Simulation summary

Ge substituting for Sb (GeSb) (site 6 of 8) in ordered In0.75Al0.25Sb in Cm (on 1 of 16 sublattice sites) was studied in PET-MAD-S 1.6 (machine-learned potential), where its energy of substitution equals 0.7 eV.

Ag substituting for Cu (AgCu) in Heusler AlCu2Ti (on 1 of 16 sublattice sites) was studied in HSE06, where its energy of substitution equals 0.7 eV.

Within TM, Ca substituting for K (CaK) in TaHfK2O6 in Fm-3m (on 1 of 8 sublattice sites) (remark: doubtful: it includes the strain energy of another functional's geometry) is found to have an energy of substitution of -4.0 eV.

Fe substituting for Rh (FeRh) in skutterudite rhodium triarsenide (on 1 of 8 sublattice sites) was studied in r2SCAN+rVV10, where its energy of substitution equals 1.5 eV.

Within PET-MAD-S 1.6 (machine-learned potential), Se substituting for Te (SeTe) (next to 3 Hf) in a sheet of ordered Hf0.75Ti0.25Te2 (on 1 of 24 sublattice sites) is found to have an energy of substitution of -0.8 eV.

Hf substituting for Cd (HfCd) in cadmium cyanamide in R-3m (on 1 of 8 sublattice sites) was studied in r²SCAN (remark: doubtful), where its energy of substitution equals -1.0 eV.

Within PBEsol, Co substituting for Mn (Co_Mn) in Mn3V4GdO12 in Im-3 (on 1 of 6 sublattice sites) is found to have an energy of substitution of 1.4 eV.

Hf substituting for Ta (HfTa) (next to 6 N) in Nb4Ta2CN5 in Pmm2 (on 1 of 8 sublattice sites) was studied in TM (remark: doubtful: it includes the strain energy of another functional's geometry), where its energy of substitution equals -0.4 eV.